Computed values

At the LAK on r2SCAN geometries level, an In atom (with a share of the trapped electrons; neighbours O at 2.11, 2.17 and 2.25 Å; nearest metal Zn at 2.56 Å; 3.93 Å from the defect) at interstitial H (charge -1; as a hydroxyl; nearest metals Ga at 2.3 Å, In at 2.4 Å, Ga at 2.4 Å, Ga at 2.6 Å and In at 3.0 Å) in amorphous InGaZnO4 (remark: such values missed their lab check, which had only other elements; a learned potential made the glass; metals trap two of the electrons, and in HSE06 such forms are almost never as stable as charge +1; includes a lasting rearrangement of the glass) shows a ¹¹⁵In NMR quadrupolar coupling parameter C_Q of -417 MHz and a quadrupolar asymmetry of 0.39.